Calculated properties

SrRhCoO6 (#149), Rh(i)^0 center, supercell size: 27 atoms
functional: DFT-HSE06
DOS within ~0.4 eV of EF: 0.099 states/eV per atom
spin polarisation of the electronic states near the Fermi level: -14.38 %
M_tot per cell: 3 Bohr magnetons
largest local magnetic moment (spin contribution): 0.421 Bohr magnetons

Zr2Fe8SiGe3 (#38)
functional: rVV10
DOS within ~0.4 eV of EF: 0.904 states/eV per atom
spin polarisation of the electronic states near the Fermi level: -3.12 %
largest local magnetic moment (spin contribution): 0.996 Bohr magnetons

Sc2BiO2 (I4/mmm)
functional: DFT (LDA)
DOS within ~0.4 eV of EF: 0.133 states/eV per atom

Co2AuSi4 (#166), Ga(Si) center (10-fold site), site fraction 1/16
functional: r²SCAN-L
DOS within ~0.4 eV of EF: 0.400 states/eV per atom

AuCu7Sn8 (#164), V(Cu)^0 center (site 4 of 4), supercell size: 48 atoms
functional: HSE12s
DOS within ~0.4 eV of EF: 0.294 states/eV per atom

Ta2W4Mo (#166), Re(W) center (next to 3 Mo, 4 Ta and 7 W), site fraction 1/16
functional: r²SCAN-L
DOS within ~0.4 eV of EF: 0.399 states/eV per atom

Nb3V8Mo (#156), Zr(Nb) center (next to 4 Nb and 12 V), site fraction 1/9
functional: r²SCAN+D3(BJ)-ATM
DOS within ~0.4 eV of EF: 0.886 states/eV per atom

Ti2MnSe6 (#12)
functional: DFT-r2SCAN
DOS within ~0.4 eV of EF: 0.300 states/eV per atom
spin polarisation of the electronic states near the Fermi level: 34.36 %
largest local magnetic moment (spin contribution): 3.324 Bohr magnetons